Calculated properties

According to MACE-MPA-0 (machine-learned potential), BaSrIrMg (R3m, No. 160) (ε_biax = -2.4% in the (0001) plane) has a cell volume per atom of 35.4 Å³/atom.

According to DFT-HSE06, PdCo3SiGe3 (Cm, No. 8) (ε_biax = -0.8% in the (100) plane) has a cell volume per atom of 13.2 Å³/atom.